DFT results

| compound | symmetry | functional | magnetic moment [μB/atom] |
|---|---|---|---|
| Cs2PbHf2O6 | I4/mmm | DFT-PBEsol | 0.00 |